{"formula": "tetragonal Ta2Ti2P3N", "sg": "I4/mmm, no. 139", "xc": "SevenNet-0 (machine-learned potential)", "remark": "doubtful: the cell and its end members may not have kept one structure", "alloy formation enthalpy from the P4/mmm parent compounds TaTiN2 and TaTiP2 [meV per atom]": 130.4}